crystal, symmetry, functional, E_g^dir − E_g (DD-r2SCANH) [eV]
GaNbO4, Pnc2, DD-r2SCANH with spin-orbit coupling, 0.10
Hf2ZrO6, P42/nmc, DD-r2SCANH with spin-orbit coupling, 0.00
Th(SO4)2, I4/m, DD-r2SCANH with spin-orbit coupling, 0.02
Li14Si3O13, C2, DD-r2SCANH, 0.01
YCu3Se3, R-3, DD-r2SCANH with spin-orbit coupling, 0.11
LiTl2AlF6, Fm-3m, DD-r2SCANH with spin-orbit coupling, 0.00
KBH4, F-43m, DD-r2SCANH, 0.00
brannerite-type ThTi2O6, -, DD-r2SCANH with spin-orbit coupling, 0.23
Rb3AuC4, R-3m, DD-r2SCANH with spin-orbit coupling, 0.06
cubic CsK2Sb, -, DD-r2SCANH with spin-orbit coupling, 0.00
BaBOF3, P21, DD-r2SCANH with spin-orbit coupling, 0.04
CaSO4·2H2O, C2/c, DD-r2SCANH, 0.01
Ba3SiO3, P4/nbm, DD-r2SCANH with spin-orbit coupling, 0.00
KScSe2, R-3m, DD-r2SCANH with spin-orbit coupling, 0.76
Ba3AsAt3, Pmmm, DD-r2SCANH with spin-orbit coupling, 0.04
BaPbAu4S4, C2, DD-r2SCANH with spin-orbit coupling, 0.25
RbScS2, R-3m, DD-r2SCANH with spin-orbit coupling, 0.94
orthorhombic BaI2, Pnma, DD-r2SCANH with spin-orbit coupling, 0.00
KInAt4, I-42m, DD-r2SCANH with spin-orbit coupling, 0.00
vacancy-ordered double perovskite Rb2SnBr6, Fm-3m, DD-r2SCANH with spin-orbit coupling, 0.00
AgMg2InTe4, I-4, DD-r2SCANH with spin-orbit coupling, 0.00
BeP2O6, P6/mcc, DD-r2SCANH, 0.00
SrAlF5, P212121, DD-r2SCANH with spin-orbit coupling, 0.00
Si4As2S11, C2, DD-r2SCANH with spin-orbit coupling, 0.00